Computed values

Calculations on V_O near the SiO$_{2}$/relaxed Si$_{0.25}$Ge$_{0.75}$(001) interface (0.1 Å into the Si0.25Ge0.75 from interface 1, total charge 0, reaction: Si-Si + H2 → Si-H + H-Si) with hybrid DFT (HSE06) (remark: one path at one site in one model; may include a change elsewhere in the stack; not checked against measurements) yield an energy at the top of the minimum-energy path relative to the unreacted neutral site and isolated H$_{2}$ of 2.39 eV and an E$_{FS}$ − E(site⁰) − E(H$_{2}$, gas) of 0.30 eV.